{"formula": "corundum (alumina)", "case": "C-Zn pair (C(Al)–Zn(Al)), charge +2, C1 symmetry, local vibrational mode: the highest of 3, mainly a stretch of O-C", "xc": "DFT-r2SCAN", "fractional contribution of the defect's carbon atom to the kinetic energy of the mode": 0.74, "fraction of the mode's kinetic energy on one O atom 1.28 Å from the defect C atom": 0.19, "fraction of the mode's kinetic energy on one O atom 1.30 Å from the defect C atom": 0.03, "fraction of the mode's kinetic energy on one O atom 1.31 Å from the defect C atom": 0.02, "tilt of the defect C atom's oscillation direction away from the c-axis [°]": 89}
{"formula": "c-silicon", "case": "F-O pair (Fᵢ–Oᵢ), charge -1, Cs symmetry, local vibrational mode: the highest of 2, an asymmetric Si-O-Si stretch", "xc": "DFT-r2SCAN", "fractional contribution of the defect's oxygen atom to the kinetic energy of the mode": 0.77, "kinetic energy fraction of the mode localized on the larger contributor of the 2 Si neighbors at 1.65 Å from the defect O": 0.12, "fraction of the mode's kinetic energy on a Si atom 1.65 Å from the defect's O atom (smaller fraction of 2 such atoms)": 0.11, "tilt of the defect O atom's oscillation direction away from ⟨111⟩ [°]": 7}